Compound & Symmetry & Case & Functional & Result & lab value \\
\hline
Y2CuGa & P4/mmm, #123 & - & DFT (r2SCAN) & unit cell dimension a 3.485 angstrom; unit cell dimension c 7.199 angstrom; crystal density 5.910 g/cm^3; average nearest-neighbor distance ⟨d_NN⟩ 3.032 angstrom; minimum distance between any two atoms 3.012 angstrom & - \\
InAlN2 & Cm, #8 & neutral vacant In site (site 3 of 3), 32 atoms/cell & DFT (r2SCAN) & calculated widest DOS gap near the Fermi level E_F 0.514 eV; calculated ε(lowest unoccupied) − ε(highest occupied) 0.514 eV & Al0.5In0.5N (alloy, wurtzite, P63mc): optical gap = 2.56 eV (film, sputtered on sapphire, degenerate n-type 10^20-10^21 cm-3, Burstein-Moss shifted) \\
L12 TaCo3 & Pm-3m, #221 & substitutional Zr impurity at the Co site, sublattice concentration 1/24 & DFT (r2SCAN) & ΔE_sub 1.6 eV & - \\
Pd2AsTe & P21/c & Sn substituting for As, 1 in 8 & DFT (r2SCAN) & ΔE_sub -0.4 eV & - \\